At the r²SCAN level, MgTi$_4$C$_2$N$_3$ (P6$_3$/mmc, No. 194) shows a volumetric mass density of 4.68 g cm⁻³, an energy relative to the most stable decomposition products of 76 meV per atom and a D(E$_F$) of 0.24 per eV per atom.

At the r²SCANh level, Sr$_{15}$LaTa$_7$TcO$_{24}$N$_8$ (P1, No. 1) shows a volumetric mass density of 6.73 g cm⁻³ and an energy relative to the most stable decomposition products of 56 meV per atom.

According to r²SCAN, TaNb$_2$Ge$_2$C$_2$ (P6$_3$/mmc, No. 194) has a volumetric mass density of 8.95 g cm⁻³, an energy relative to the most stable decomposition products of 84 meV per atom, a cohesive energy of 6.69 eV/atom and a D(E$_F$) of 0.46 per eV per atom.

According to r²SCAN, the Fe-Zn compound Fe$_5$Zn (P4/mmm, No. 123) has a volumetric mass density of 7.94 g cm⁻³, an energy relative to the most stable decomposition products of 24 meV per atom, a cohesive energy of 4.12 eV/atom and a D(E$_F$) of 0.53 per eV per atom.

At the r²SCAN level, ZrZnGa22As24 (I-4m2) shows a volumetric mass density of 5.25 g cm⁻³, an energy relative to the most stable decomposition products of 38 meV per atom and a cohesive energy of 3.33 eV/atom.

At the r²SCAN level, Cu$_3$AsTe$_4$ (P$\bar{4}$3m, No. 215) shows a volumetric mass density of 6.08 g cm⁻³, an energy relative to the most stable decomposition products of 14 meV per atom, a cohesive energy of 3.01 eV/atom and a D(E$_F$) of 0.39 per eV per atom.

According to r²SCAN, CsCaPO4 (I-4) has a volumetric mass density of 3.06 g cm⁻³, an energy relative to the most stable decomposition products of 106 meV per atom and a cohesive energy of 5.24 eV/atom.

According to r²SCAN+rVV10, Mg$_{27}$Te$_{16}$Se$_7$S$_4$ (F$\bar{4}$3m, No. 216) has a volumetric mass density of 3.51 g cm⁻³, an energy relative to the most stable decomposition products of 50 meV per atom and a cohesive energy of 3.42 eV/atom.

According to r²SCAN+rVV10, lithium magnesium indium oxide (Li$_2$Mg$_5$In$_2$O$_9$) (C2/m, No. 12) has a volumetric mass density of 4.77 g cm⁻³, an energy relative to the most stable decomposition products of 21 meV per atom and a cohesive energy of 4.95 eV/atom.

At the r²SCAN level, ZrSnGe (Cmcm) shows a volumetric mass density of 7.45 g cm⁻³, a cohesive energy of 4.68 eV/atom and a D(E$_F$) of 0.305 per eV per atom.

At the r²SCAN level, lutetium magnesium oxide (Lu$_2$Mg$_3$O$_6$) (C2/m, No. 12) shows a volumetric mass density of 6.65 g cm⁻³, an energy relative to the most stable decomposition products of 139 meV per atom and a cohesive energy of 6.04 eV/atom.

At the r²SCAN level, Sr2ZrGeO6 (I4/m) shows a volumetric mass density of 5.82 g cm⁻³, an energy relative to the most stable decomposition products of 3 meV per atom and a cohesive energy of 6.07 eV/atom.

At the r²SCAN+D4 level, TaF4 (I4/mmm) shows a volumetric mass density of 6.43 g cm⁻³ and an energy relative to the most stable decomposition products of 122 meV per atom.

According to r²SCAN, zirconium silicide (ZrSi) (Cmcm, No. 63) (non-spin-polarized) has a volumetric mass density of 5.43 g cm⁻³, a cohesive energy of 6.06 eV/atom and a D(E$_F$) of 0.354 per eV per atom. Measurements on ZrSi (phase not stated) find a density of 5.56 g/cm³ (X-ray).

According to r²SCAN, the Sc-Pt-In compound Sc$_3$PtIn$_2$ (P$\bar{3}$m1, No. 164) has a volumetric mass density of 7.50 g cm⁻³, an energy relative to the most stable decomposition products of 126 meV per atom, a cohesive energy of 4.48 eV/atom and a D(E$_F$) of 0.55 per eV per atom.

At the r²SCAN level, BaB$_4$N$_5$H (P2$_1$/c, No. 14) shows a volumetric mass density of 2.94 g cm⁻³, an energy relative to the most stable decomposition products of 26 meV per atom and a cohesive energy of 6.03 eV/atom.

According to r²SCAN, copper niobium oxide (Cu$_3$Nb$_4$O$_{14}$) (P2$_1$/c, No. 14) has a volumetric mass density of 5.59 g cm⁻³, a cohesive energy of 5.74 eV/atom and a D(E$_F$) of 0.135 per eV per atom.

According to r²SCAN, Ba2CaSnTe4 (R-3m) has a volumetric mass density of 5.13 g cm⁻³, an energy relative to the most stable decomposition products of 49 meV per atom and a cohesive energy of 3.87 eV/atom.

At the r²SCAN level, nickel copper gallium germanide (Ni$_8$Cu$_3$Ga$_4$Ge$_4$) (Amm2, No. 38) shows a volumetric mass density of 8.21 g cm⁻³, an energy relative to the most stable decomposition products of 82 meV per atom, a cohesive energy of 4.19 eV/atom and a D(E$_F$) of 0.44 per eV per atom.

At the r²SCAN level, Y16CuSi11 (P-4) shows a volumetric mass density of 4.39 g cm⁻³, an energy relative to the most stable decomposition products of 47 meV per atom, a cohesive energy of 5.08 eV/atom and a D(E$_F$) of 0.25 per eV per atom.

According to r²SCAN, Hf$_2$N$_2$Te (Immm, No. 71) has a volumetric mass density of 8.92 g cm⁻³, an energy relative to the most stable decomposition products of -31 meV per atom and a cohesive energy of 6.59 eV/atom.

At the r²SCAN level, iron cobalt arsenide (FeCoAs) (F$\bar{4}$3m, No. 216) shows a volumetric mass density of 7.61 g cm⁻³, an energy relative to the most stable decomposition products of 87 meV per atom, a cohesive energy of 4.23 eV/atom and a D(E$_F$) of 0.24 per eV per atom.

According to r²SCAN+rVV10, InRh$_3$Te$_2$S$_3$ (Pca2$_1$, No. 29) has a volumetric mass density of 7.70 g cm⁻³, a cohesive energy of 4.36 eV/atom and a D(E$_F$) of 0.036 per eV per atom.

At the r²SCAN+rVV10 level, holmium erbium tantalum boride (Ho$_3$Er$_3$Ta$_4$B$_{20}$) (Cmmm, No. 65) shows a volumetric mass density of 10.32 g cm⁻³, an energy relative to the most stable decomposition products of 34 meV per atom and a D(E$_F$) of 0.14 per eV per atom.